DFT results

We ran DD-PBE0 on HSE06 geometries on a nearest-neighbor Zr_Hf–Zr_Hf pair in polar orthorhombic HfO2 (Pca2_1) (charge -1, spin 1/2, about C1 symmetry, nucleus: Hf with 7 O at 2.05 to 2.21 Å, 3.4 Å from the atom with the most spin) (remark: the electron may be partly the host's own) and found that its net spin on the atom (in its Voronoi cell) is 0.029 electrons.
When a nearest-neighbor Sc_Si–P_Si pair in 4H-SiC (4H polytype, charge +1, spin 1/2, on the quasi-cubic site of Si and the quasi-cubic site of Si, about C1 symmetry, nucleus: Si with 4 C at 1.87 to 1.88 Å, 1.87 Å from the atom with the most spin) is calculated with DD-PBE0 on HSE06 geometries, the net spin on the atom (in its Voronoi cell) is 0.002 electrons.